Si(100)-(2×1) with two H per dimer, one on each dimer atom, reaction Si-H* + MoCp2H2 → Si-MoH2(C5H5)* + CpH (MoCp2H2 = bis(cyclopentadienyl)dihydridomolybdenum), 1.18 nm² cell by HSE06-D3(BJ)//r²SCAN+rVV10 (remark: not checked against measurements) -> reaction energy with the products still adsorbed, referenced to the separated reactants 0.40 eV, overall reaction energy, separated reactants to separated products 1.72 eV, ΔEr for non-interacting reactants going to non-interacting products, with the surface annealed 0.55 eV, energy required to desorb the gaseous product 1.31 eV
reaction Ru(cod)(CO)* → Ru(CO)* + cod* on Ru(0001), cod: 1,5-cyclooctadiene by rev-vdW-DF2 (remark: this method puts whole depositions too far uphill) -> energy change of the surface reaction, each species adsorbed on its own 0.23 eV
reaction Ru(cyclo[C(CHCH3)CHCHCHCH])* → Ru* + cyclo[C(CHCH3)CHCHCHCH]* on Ru/Si-terminated CsCl-type RuSi(110) by RPBE//rev-vdW-DF2 (remark: this method puts whole depositions too far uphill) -> energy change of the surface reaction, each species adsorbed on its own 1.50 eV
the reaction HCN* → CH* + N* on Al-terminated RuAl(100) by RPBE//rev-vdW-DF2 (remark: not checked against measurements) -> energy change of the surface reaction, each species adsorbed on its own 0.23 eV
amorphous Ta₂O₅ film surface with an areal OH density of 4.7/nm², reaction [C5H7O2]* + HfCl4 → Cl* + [C5H7O2]HfCl3* at a full inhibitor layer of acetylacetone (enol) (bound by Hacac + OH* → C5H7O2* + H2O; 3.1 per nm²), less one molecule per cell,, 1.27 nm² cell by HSE06-D3(BJ)//r²SCAN+rVV10 (remark: not checked against measurements; one patch of a glass that a learned potential made; the slab has a lower form) -> reaction energy with the products still adsorbed, referenced to the separated reactants -1.04 eV
amorphous hydrogenated silicon carbonitride (a-SiCN:H) containing 39 at.% hydrogen (Si₃₆N₂₂C₂₈H₅₄ model), reaction Si-H + HCl → Si-Cl + H2 of one molecule with one Si-H bond, at one 1.5 Å bond picked as typical, with the attacked Si bonded to 1 H, 1 N and 2 C, and the leaving H to 1 Si by r²SCAN+rVV10 (remark: this method missed its lab check on reaction energies; the glass is a bond-switching model) -> reaction energy E_rxn (w.r.t. the isolated molecule and bare glass, by-product outgassed, negative if downhill) -1.07 eV
CCHCHCHCHCC* → CCCHCHCHCC* + H* on Mo(110) by optB88-vdW//rev-vdW-DF2 (remark: not checked against measurements) -> energy change of the surface reaction, each species adsorbed on its own -0.16 eV
the reaction N2H4* → NH2NH* + H* on Ir(111) precovered with 13.6 F per nm², 1.03 nm² cell by RPBE//rev-vdW-DF2 (remark: not checked against measurements) -> energy change of the surface reaction, each species adsorbed on its own 1.10 eV
dissociation step *Co(CO)₂(NO) → *Co(CO)₂ + *NO on the (110) facet of CoSi₂ terminated by both Co and Si by optB88-vdW//rev-vdW-DF2 (remark: this method puts whole depositions too far uphill) -> energy change of the surface reaction, each species adsorbed on its own -0.23 eV
MoO(OH)Cl₂(a) → MoOCl₂(a) + OH(a) at the Si-terminated Mo₅Si₃(110) surface by optB88-vdW//rev-vdW-DF2 (remark: this method puts whole depositions too far uphill; a bond is so stretched that an adsorbate may be little more than its pieces) -> energy change of the surface reaction, each species adsorbed on its own -0.11 eV
Cu₂O(100) with bridging OH at an areal density of 5.6/nm², standing in for copper's native oxide, reaction CoCp(CO)2 → Co(C5H5)(CO)* + CO (CoCp(CO)2 = dicarbonyl(cyclopentadienyl)cobalt), 1.43 nm² cell by HSE06-D3(BJ)//r²SCAN+rVV10 (remark: not checked against measurements; a structure isn't fully relaxed) -> reaction energy with the products still adsorbed, referenced to the separated reactants 0.40 eV, overall reaction energy, separated reactants to separated products 0.68 eV, energy required to desorb the gaseous product 0.28 eV
amorphous SiO₂ slab with 4.1 Si-bound CH₃ groups per nm² of surface, etch step (*O)3Si(CH3) + HF(g) + H2O(g) → (*O)2SiF(CH3) + *OH + H2O(g) (HF breaking the Si-O back bond, with H2O as the proton's relay), at the Si that starts bonded to O at 1.61, O at 1.64, O at 1.66 and C at 1.84 Å, whose 1.66 Å bond breaks, 1.45 nm² cell by HSE06-D3(BJ)//r²SCAN+rVV10 with a ωB97M-V cluster correction (remark: not checked against measurements; may include the release of crowding strain; one patch of a glass that a learned potential made; one site of one small amorphous model) -> overall reaction energy (isolated reactants to isolated products) -1.56 eV, reaction energy from separated reactants to adsorbed products -2.19 eV
TiO₂ in the amorphous state, reaction Ti-O + H2 → Ti-H + H-O of one molecule with one Ti-O bond, at one 1.82 Å bond picked for a low product, with the attacked Ti bonded to 5 O, and the leaving O to 2 Ti at an angle of 146° to the bond by PBE0-D3(BJ) on r²SCAN+rVV10 geometries (remark: the same calculation in r2SCAN+rVV10 missed its lab check on reaction energies; a learned potential made the glass; other bonds change too; the search is unsure in glasses with a metal; reducing the cations instead may be far more favourable; the attacked bond doesn't fully break) -> ΔE_rxn (vs. free molecule + empty glass, negative = favourable) 0.41 eV
surface reaction Ta(NH₂)Br₂(ads) → Ta(HBr)(NH)Br(ads) on N-terminated ε-TaN(10-11) by rev-vdW-DF2 (remark: this method puts whole depositions too far uphill) -> energy change of the surface reaction, each species adsorbed on its own 1.54 eV
H-covered 4H-SiC(0001) with bilayer steps, reaction H* + H* → H2(g) (recombinative desorption) at an atom of a step's edge and a top atom bonded to it (C-H and Si-H), 2.62 nm² cell by RPBE//r²SCAN+rVV10 (remark: not checked against measurements) -> reaction energy ΔEr to the isolated products 2.64 eV, E_rxn, adsorbed final state, no desorption 2.69 eV, energy of desorption of the gaseous product -0.06 eV
otherwise clean Ge₀.₈₇₅Sn₀.₁₂₅(001)-(2×1) coherently strained to Ge (−1.9% strain), reaction H* + H* → H2(g) (recombinative desorption) at neighbouring atoms of two dimers in one row (Ge-H and Ge-H), 2.56 nm² cell by r²SCAN+rVV10 (remark: not checked against measurements; a state with two lone dangling bonds may have a lower, spin-polarized form; one random arrangement of the alloy) -> reaction energy ΔEr to the isolated products 1.08 eV, E_rxn, adsorbed final state, no desorption 1.01 eV, energy of desorption of the gaseous product 0.07 eV